- SrMgTiPt2 (I-4m2), (100) surface, 4.3 Å film: PBEsol surface energy σ 1.19 J/m^2
- ordered Cd0.4Zn0.6Se(100) surface (I-4m2), 4.1 Å thick layer: r2SCAN surface energy σ 0.32 J/m^2
- Cs2AuBr7 (I4/mmm), (100) surface, 15.9 Å film: r²SCAN+D3(BJ)+SOC (remark: doubtful: it includes the strain energy of another functional's geometry) surface energy σ 0.15 J/m^2
- CdHg2Zn2Te5(100) surface (C2), 15.0 Å thick layer: AM05 (remark: doubtful: it includes the strain energy of another functional's geometry) surface energy σ 0.46 J/m^2
- Ru5Rh(010) surface (Cm), 5.4 Å thick layer: PBEsol surface energy σ 3.67 J/m^2
- InGa4As2Sb3(100) surface (I-4m2), 6.4 Å thick layer: r2SCAN surface energy σ 0.58 J/m^2
- CaPtGe (P213), (001) surface, 9.6 Å film: PBEsol surface energy σ 1.17 J/m^2
- HfTi2N2(100) surface (Immm), 9.3 Å thick layer: SOGGA (remark: doubtful: it includes the strain energy of another functional's geometry) surface energy σ 3.20 J/m^2